Computed values

With an independent-particle absorption spectrum (r2SCAN, shifted to HSE06's gap), we obtain for rhombohedral Al1 C1 O1 Y1 (space group R-3m, #166) a calculated absorption onset offset E_onset − Eg of 0.82 eV, a birefringence Δn at 589 nm of 0.174 and an index of refraction n for 589 nm light of 2.89.